Simulation summary

W7Mo (space group P-4m2) by PET-OMat-S (machine-learned potential) => V/N 16.4 A^3/atom
Pt2Si3 (space group P63/mmc, #194) by PET-MAD-S 1.6 (machine-learned potential) => V/N 15.9 A^3/atom
RuCoPd2Si8 (space group P4mm, #99), (001) plane strained biaxially by -3% by GGA-PBEsol => V/N 14.4 A^3/atom
Pb4GeSn3 (space group P2) by r²SCAN => V/N 36.8 A^3/atom